Calculations on an Al atom occupying a Cu lattice site (AlCu) in tetragonal CuS [#131] (1 of 16 replaced) with r2SCAN+rVV10 yield a density of states within about 0.4 eV of the Fermi energy of 0.383 states/eV per atom.
Calculations on rhombohedral PtBiSb [#146] with PBEsol yield a density of states within about 0.4 eV of the Fermi energy of 0.275 states/eV per atom.
With r²SCAN, we obtain for Au3In [Pmmn] a density of states within about 0.4 eV of the Fermi energy of 0.293 states/eV per atom.
With r²SCAN, we obtain for a neutral Te monovacancy (VTe) in trigonal Zr2S3Te [#156] (supercell size: 24 atoms) (remark: doubtful) a density of states within about 0.4 eV of the Fermi energy of 0.339 states/eV per atom.